DFT results

rhombohedral Bi2Se3, C_Se defect, on the 6c site with 3 Bi neighbours at a mean 2.85 Å
functional: r2SCAN+rVV10
remark: this charge state isn't settled
shortest C–Bi bond length, q = -1: 2.32 Å
displacement of C from the lattice site in charge state -1: 0.66 Å
shortest C–Bi bond length, q = -2: 2.23 Å
displacement of C from the lattice site in charge state -2: 0.55 Å

an O vacancy with added H near the interface of amorphous HfO2 on amorphous Al2O3, 0.1 Å into the amorphous Al2O3 from interface 1
functional: DFT-HSE06
remark: one site in one model; a nearby site is lower; a lower state of another sort isn't counted; not checked against measurements
Eb(H) at constant q = +1 (vs. free H atom, Eb > 0 means bound): 3.67 eV

surface reaction SiH3Cl* → SiH2Cl* + H* over CoSi(100) (Co/Si termination) at an iPr-dad coverage of 0.6 per nm², 1.56 nm² cell, iPr-dad: 1,4-diisopropyl-1,4-diazabutadiene
functional: optB88-vdW//rev-vdW-DF2
remark: the same calculation in rev-vdW-DF2 missed its lab check on clean surfaces' barriers; it may split as it lands
forward barrier Ea,fwd, referenced to the adsorbed reactant: 0.37 eV

monoclinic O2Zr (P21/c), Nb_Zr-La_Zr complex, charge -1, spin 1/2, about C1 symmetry, nucleus: O with 3 Zr at 2.08 to 2.35 Å, 1 Nb at 2.25 Å and 1 O at 2.39 Å, 2.25 Å from the atom with the most spin
functional: DFT-HSE06
remark: the sign means little, as η is near 1
oxygen-17 quadrupole coupling constant (QCC): -1.28 MHz
electric field gradient asymmetry parameter: 0.98